NaCl-type PuSb | PBEsol | formation energy -0.7 eV per atom; vs observed: formation enthalpy = -150 kJ/mol, or -0.77732 eV/atom (298 K)
TiCrP [P-62m] | PBEsol | formation energy -1.1 eV per atom